- fergusonite TaLuO4 [C2/c, #15], point defect Ta_i: r2SCAN with HSE06 band edges (5+/3+) thermodynamic transition level above the valence band edge 3.19 eV, (5+/3+) thermodynamic transition level below the conduction band edge 2.53 eV, (3+/2+) thermodynamic transition level above the valence band edge 3.52 eV, (3+/2+) thermodynamic transition level below the conduction band edge 2.19 eV, (2+/+) thermodynamic transition level above the valence band edge 3.60 eV, (2+/+) thermodynamic transition level below the conduction band edge 2.12 eV